Ca2MnIr3 in #166
functional: r²SCAN
worst-axis ρ_0λ: 22.8 ×10⁻¹⁶ Ω m²

Nb3Mo5 in #229
functional: r²SCAN
unscreened Drude plasma energy: 7.74 eV
lowest-energy plasmon: 11.15 eV
localized surface plasmon resonance quality factor −ε_1/ε_2 at 633 nm: 0.09
solar energy absorption of an opaque layer: 32 %
luminous transmittance T_lum for a 10 nm thin film: 16 %
average interband ε₂ between 800 and 2500 nm: 32

Mg3Ni4P4 in #71
functional: r²SCAN
average volume per atom: 13 Å3/atom

BiCrGeO5 in #2
functional: r²SCAN+U
conduction-band density-of-states effective mass: 0.76 m_0
effective density of states in the conduction band at 300 K: 1.7e+19 cm^-3
CB1–CB2 separation within the CBM spin channel: 0.38 eV
m_h*: 9.5 m_0
m*_DOS,h: 9.0 m_0
VB effective density of states at 300 K: 6.8e+20 cm^-3